DFT results

HISS + transition-state theory with a kT/h prefactor predicts that near-interface V_O in a HfO2/SiO2/Si(001) heterostructure (0.3 Å into the Si from interface 1, the upper (001) face of Si against SiO2, total charge 0, reaction: Si-Si + H2 → Si-H + H-Si) (remark: one path at one site in one model; not checked against measurements) has a log10 of the ZPE-corrected forward rate constant in s⁻¹ at 125 °C of -18.7, a log10 of the ZPE-corrected forward rate constant in s⁻¹ at 400 °C of -5.6, a common logarithm of the zero-point-corrected back-reaction rate in s⁻¹ at 125 °C of -8.2 and a common logarithm of the zero-point-corrected back-reaction rate in s⁻¹ at 400 °C of 0.7.